Calculated properties

Within LAK, a sheet of HfSeS in P3m1, No. 156 (4 layers) (remark: doubtful) is found to have an IP of 6.02 eV. The (100) surface of HfZrSe4 in I-4m2 (7.9 Å film) was studied in LAK (remark: doubtful: the cell's symmetry or starting geometry may have kept it from a lower structure), where its IP equals 5.67 eV.